Simulation summary

interstitial F at the (211) twin boundary in θ-CuAl2, 2.71 solute atoms per nm²; r²SCAN (remark: may include another fault beside the boundary); shortest F-Al distance: 1.83 Å; expansion normal to the boundary, relative to the clean one: 0.17 Å